First-principles data

When the Sr-Ca-Ni compound SrCaNi3 [P3m1] is calculated with WC, the DOS near EF (about ±0.2 eV) is 0.893 states/eV per atom.
We ran PBEsol on BiGePt2(010) surface [Pbcm] (10.9-Å-thick slab) and found that its DOS near EF (about ±0.2 eV) is 0.489 states/eV per atom.
We ran r2SCAN on a (11-20) slab of magnesium scandium gold silicide MgScAu2Si2 [P-6m2] (4.2-Å-thick slab) and found that its DOS near EF (about ±0.2 eV) is 0.612 states/eV per atom.
We ran HSE06 on the (001) surface of V3Cr2 [I4/mmm] (21.8 Å film) and found that its DOS near EF (about ±0.2 eV) is 0.773 states/eV per atom.
We ran HISS on a (110) slab of Pt-Pd-Zn compound Pt4Pd5Zn4 [I4/m] (20.5-Å-thick slab) and found that its DOS near EF (about ±0.2 eV) is 0.339 states/eV per atom.
We ran HSE06 on a (110) slab of Fe-Co compound Fe3Co2 [P4/mmm] (4.0-Å-thick slab) and found that its DOS near EF (about ±0.2 eV) is 0.269 states/eV per atom and its largest single-site spin moment (m_max) is 3.355 μ_B.
We ran HSE06 on the (100) surface of Hf2Nb2CN2 [Imm2] (11.0 Å film) and found that its DOS near EF (about ±0.2 eV) is 0.337 states/eV per atom.
We ran AM05 on a (11-20) slab of Ni-Cu-Al compound Ni2Cu2Al3 [R3m] (5.4-Å-thick slab) and found that its DOS near EF (about ±0.2 eV) is 0.646 states/eV per atom.